face-centered cubic palladium, As at a substitutional site (As_Pd), on 1 of 27 sublattice sites
functional: MACE-MPA-0 (machine-learned potential)
substitution energy: -1.17 eV

SnGe3O4 in P1
functional: revTPSS
remark: doubtful: it includes the strain energy of another functional's geometry
energy of mixing ΔE_mix (reference states: GeO and SnO, both in space group Pca21): -5.861 meV atom⁻¹

cubic FeBe4Si in #216
functional: PET-OMat-S (machine-learned potential)
VRH shear modulus G: 164.2 GPa
VRH Young's modulus: 371.0 GPa
C11: 421.2 GPa
C12: 39.74 GPa
C44: 148.6 GPa
Poisson's ratio (Hill): 0.130

monoclinic MoCrY2CSi2 in #8, (0 1 0) surface, slab thickness = 7.4 Å
functional: HSE06
workfunction: 3.76 eV

GaTi2N MAX phase, Ti-site Mo (Mo_Ti), on 1 of 16 sublattice sites
functional: r²SCAN
substitution energy: 1.95 eV

triclinic hafnium tritelluride (HfTe3) in #2
functional: r²SCAN+D3(BJ)
density of states within about 0.4 eV of the Fermi energy: 0.278 states/eV per atom

monoclinic SnBi2FeO6 in #14, (0 1 0) surface, slab thickness = 6.0 Å
functional: HSE12s
largest local spin magnetic moment μ_spin: 3.559 Bohr magnetons

monoclinic ZrY5Sb6 in #12, (0 1 0) surface, slab thickness = 6.4 Å
functional: HSEsol
density of states within about 0.2 eV of the Fermi energy: 0.484 states/eV per atom

tetragonal ordered Ti2Pt2Al0.5In0.5Sb in #82
functional: r²SCAN
cell volume per atom: 19.3 A^3/atom

tetragonal Al2AuBaGe in #107
functional: r²SCAN+SOC
ΔHf: -0.63 eV/atom

orthorhombic PtNp in #63, (0 1 0) surface, slab thickness = 20.6 Å
functional: LDA
density of states within about 0.2 eV of the Fermi energy: 3.867 states/eV per atom
spin polarization around the Fermi energy: 84.08 %
largest local spin magnetic moment μ_spin: 3.569 Bohr magnetons

Sb4STe5, P substituting for Te (site 3 of 3) in a sheet, 1 in 10
functional: HISS
remark: doubtful
M_tot per cell: 0.500 Bohr magnetons
largest local spin magnetic moment μ_spin: 0.153 Bohr magnetons

tetragonal Bi5Ba8Se in #82, neutral He interstitial (He_i), 28-atom supercell
functional: HLE17
density of states within about 0.4 eV of the Fermi energy: 0.711 states/eV per atom

InSiTe3, sheet
functional: GLLB-SC
calculated electronic band gap: 1.56 eV

cubic Pd6AgYO8 in #200, neutral native Pd interstitial (Pd_i), supercell size: 32 atoms, reference: pure elements
functional: HSE06
remark: doubtful: it includes the strain energy of another functional's geometry
energy of formation: 3.35 eV

orthorhombic CuAsSe in #62, (1 0 0) surface, slab thickness = 11.6 Å
functional: r²SCAN+SOC
remark: doubtful: it includes the strain energy of another functional's geometry
surface energy σ: 0.38 J/m^2

tetragonal OsCs2O2Cl4 in #139
functional: r²SCAN
hole conductivity effective mass (directional harmonic mean): 2.765 mₑ

rhombohedral Pb2CGe in #160
functional: PBEsol+D3(BJ)
remark: doubtful: it includes the strain energy of another functional's geometry
ΔHf: 1.06 eV/atom

Mo, (001) film, about 8 Å thick
functional: HSE12s
density of states within about 0.2 eV of the Fermi energy: 0.649 states/eV per atom

tetragonal NiIr2 in #139, (0 0 1) surface, slab thickness = 16.2 Å
functional: vdW-DF-C09
remark: doubtful: it includes the strain energy of another functional's geometry
surface energy σ: 3.91 J/m^2

trigonal Pb2MgSSe2 in #156, (11-20) surface, slab thickness = 8.2 Å
functional: r²SCAN
CBM depth below vacuum: 3.18 eV

tetragonal Bi4SnSc5 in #87
functional: MACE-MPA-0 (machine-learned potential)
cell volume per atom: 26.9 A^3/atom

Mg2Pt9Ni in P4/mmm, Li substituting for Mg, 1 in 8
functional: GGA-PBEsol
remark: doubtful
M_tot per cell: 0.128 Bohr magnetons

monoclinic ordered Zr0.6Ti0.4S2 in #12
functional: r²SCAN+D3(BJ)
softest optical mode frequency at q = 0 (negative if unstable): 44.97 1/cm

rhombohedral GaIn6PAs6 in #160, neutral Ga-on-As antisite (Ga_As) (site 1 of 6), supercell size: 42 atoms, reference: pure elements
functional: HSE06
remark: doubtful: it includes the strain energy of another functional's geometry
energy of formation: 2.42 eV

yavapaiite-type HfBaP2O8, O-site As (As_O) (site 3 of 3), on 1 of 32 sublattice sites
functional: r²SCANh
calculated largest spacing between adjacent energy levels near the Fermi level: 2.388 eV
calculated energy gap between occupied and unoccupied states: 2.038 eV
M_tot per cell: 1 Bohr magnetons
largest local spin magnetic moment μ_spin: 0.362 Bohr magnetons

tetragonal Al2MgSe4 in #111, neutral Al-on-Mg antisite (Al_Mg), 28-atom supercell
functional: B1WC
calculated largest spacing between adjacent energy levels near the Fermi level: 2.513 eV
calculated energy gap between occupied and unoccupied states: 0.000 eV

monoclinic RuHf2Si2 in #12, (0 1 0) surface, slab thickness = 6.0 Å
functional: HISS
calculated electronic band gap: 0.00 eV

trigonal Sc2YS3 in #164, (11-20) surface, slab thickness = 7.4 Å
functional: r²SCAN
workfunction: 2.86 eV

trigonal CdTlSbCl6 in #149, neutral H interstitial (H_i), 27-atom supercell
functional: GGA-PBEsol
maximum host-atom displacement Δr_max: 0.958 Å

pyrite-type palladium(II) fluoride
functional: r²SCAN
cell length a: 5.290 Å
experiment: a = 5.32 Å (cubic, distorted fluorite type)

FePd2Ni6 in C2/m
functional: MACE-MPA-0 (machine-learned potential)
remark: without LO-TO splitting
highest-frequency Γ mode without LO–TO splitting: 243 1/cm